First-principles data

r2SCAN+rVV10 run on K3TlTh2S6 [C2/m] finished: hole mass 5° off the c-axis = 0.81 m₀, effective mass of holes in the b direction = 1.4 m₀, hole eff. mass (5° from bc-plane normal) = 11 m₀
r2SCAN run on K₅PO₄F₂ [No. 38] finished: hole effective mass along a = 2.5 m₀
r2SCAN+rVV10 run on C₉H₁₄CdN₃NaO₁₀ [No. 2] finished: hole mass 17° off [111] = 12 m₀, hole mass 7° off [11̄0] = 17 m₀
r2SCAN+rVV10 run on potassium lithium thorium selenide K₂Li₂ThSe₄ [No. 12] finished: hole mass 18° off [101̄] = 1.4 m₀, effective mass of holes in the b direction = 1.7 m₀, hole mass 21° off [101] = 2.8 m₀
r2SCAN+rVV10 run on Rb3Sc3HfSe8 [R-3m] finished: effective mass of holes in the a–b plane = 0.39 m₀, m_h* along c = 10 m₀
r2SCAN+rVV10 run on C₄H₇I₂NS₂ [No. 9] finished: hole mass 3° off the a-axis = 5.6 m₀, effective mass of holes in the b direction = 6.0 m₀, hole effective mass at 3 degrees from the direction perpendicular to the ab plane = 23 m₀
r2SCAN+rVV10 run on Cr₂SeS₃ [No. 156] finished: effective mass of holes in the a–b plane = 4.1 m₀
r2SCAN+U run on lithium calcium uranium chloride Li₂CaUCl₈ [No. 2] finished: hole mass 10° off the c-axis = 26 m₀
r2SCAN run on copper niobium vanadium sulfide Cu₁₅Nb₂V₃S₂₀ [No. 111] finished: effective mass of holes in the a–b plane = 0.78 m₀, m_h* along c = 5.4 m₀
r2SCAN run on disodium hydrogen phosphate [No. 4] finished: effective mass of holes in the b direction = 9.5 m₀, effective hole mass m_h along the reciprocal axis a* = 13 m₀, m_h* along c = 34 m₀
r2SCAN+rVV10 run on Rb3Au3Sb2 [R-3m] finished: effective mass of holes in the a–b plane = 0.79 m₀, m_h* along c = 0.34 m₀
r2SCAN+U run on Rb2NaVOF5 [I4mm] finished: effective mass of holes in the a–b plane = 13 m₀
r2SCAN run on CdLa₂O₂S₂ [No. 137] finished: effective mass of holes in the a–b plane = 0.98 m₀, m_h* along c = 3.6 m₀
r2SCAN+rVV10 run on C₄H₁₆Cd₂O₁₅S [No. 15] finished: effective mass of holes in the b direction = 8.7 m₀, m_h* (⊥ ab plane) = 20 m₀, hole effective mass along a = 38 m₀
r2SCAN+U run on Tl2WCl2F4 [C2/m] finished: effective mass of holes in the b direction = 1.7 m₀, m_h* along c = 18 m₀
r2SCAN run on TiZnCsOF₅ [No. 74] finished: hole effective mass along a = 0.62 m₀, effective mass of holes in the b direction = 4.1 m₀, m_h* along c = 14 m₀